Simulation summary

a Σ11(113) grain boundary in Cu with S for its tight atom, in a 6-fold cell by PET-MAD (a learned potential) -> energy of segregation per defect -0.0868 eV, excess volume 0.368 Å
Ru (10-11) grain boundary with C at interstitial site 2 by r2SCAN (relaxing) -> energy of segregation per defect -0.655 eV, grain boundary energy per unit area -0.205 J/m2, excess volume 0.481 Å, specific resistance 0.7442 fΩ m²